First-principles data

## monoclinic Mg6CdZnO8 [P2/m, #10], substitutional F on the O site (site 3 of 4), doped with 12.5% fluorine
PBEsol+U results
calculated widest band gap in the vicinity of the Fermi level: 1.796 eV
calculated energy gap between occupied and unoccupied states: 0.000 eV